Computed values

[LAK on r2SCAN geometries] amorphous InGaZnO4 of low density (5.53 g/cm³), O atom (neighbours Ga at 1.81 Å (which has 4 O), Zn at 1.95 Å (4 O), In at 2.12 Å (4 O); 4.93 Å from the defect) at an O vacancy holding one H (charge 0; as H on metal; the missing O was bonded to 1 In, 1 Ga and 1 Zn; nearest metals Zn at 1.8 Å, In at 2.4 Å, Ga at 2.8 Å, In at 3.2 Å and Zn at 3.4 Å) (remark: a learned potential made the glass; it may ionize in a larger cell; this form is never the stable one in HSE06): net s spin on the atom (in its PAW sphere) = 0.011 electrons, net p spin on the atom (in its PAW sphere) = 0.075 electrons
[r2SCAN+rVV10] α-quartz SiO2(0001) with 9.7 F per nm², etch step (*O)2SiF2 + HCl(g) → (*O)SiClF2 + *OH (HCl breaking the Si-O back bond), 1.44 nm² cell (remark: one edge is a state of the slab's back): highest occupied level of the slab (before the step, relative to vacuum) = -9.36 eV, lowest unoccupied level of the slab (before the step, relative to vacuum) = -2.79 eV